Calculations on monazite-type calcium sulfate [P2_1/c] with HSE06 hybrid DFT yield a computed direct gap E_g^dir of 8.21 eV. Calculations on warwickite MgScO4B with HSE06 hybrid DFT yield a computed direct gap E_g^dir of 6.42 eV. Calculations on strontium yttrium scandium telluride (SrYScTe4) [Pnma] with HSE06 hybrid DFT yield a computed direct gap E_g^dir of 1.29 eV. Calculations on WSb14O24 [P1] with r²SCANh yield a computed direct gap E_g^dir of 4.00 eV, a computed band gap including spin-orbit coupling of 3.89 eV, a density ρ of 5.31 g/cm^3 and a formation energy ΔE_cp relative to the most competing phases of 74 meV/atom. Calculations on magnesium mercury telluride (MgHgTe2) [I-42d] with HSE06 hybrid DFT yield a computed direct gap E_g^dir of 1.56 eV and a computed band gap including spin-orbit coupling of 1.27 eV. Calculations on niobium vanadium oxide (NbVO5) [Pnma] with HSE06 hybrid DFT yield a computed direct gap E_g^dir of 3.31 eV and a computed band gap including spin-orbit coupling of 3.27 eV. With HSE06 hybrid DFT, we obtain for ZnMgTeS [R3m] a computed direct gap E_g^dir of 2.42 eV and a computed band gap including spin-orbit coupling of 2.12 eV. With r²SCAN+rVV10, we obtain for lithium thallium cadmium selenide (LiTlCdSe3) [Cm] a computed direct gap E_g^dir of 0.91 eV. With HSE06 hybrid DFT, we obtain for InGeTe [R-3m] a computed direct gap E_g^dir of 0.19 eV, a computed band gap including spin-orbit coupling of 0.09 eV, a density ρ of 5.29 g/cm^3 and a formation energy ΔE_cp relative to the most competing phases of 38 meV/atom. With HSE06 hybrid DFT, we obtain for calcium hafnium oxide (Ca4Hf4O11) [Pm] a computed direct gap E_g^dir of 1.52 eV. With r2SCAN meta-GGA, we obtain for strontium lanthanum oxide (Sr2La2O5) [Cmce] a computed direct gap E_g^dir of 3.92 eV. With HSE06 hybrid DFT, we obtain for GaMg2PN4 [Pmn2_1] a computed direct gap E_g^dir of 4.05 eV.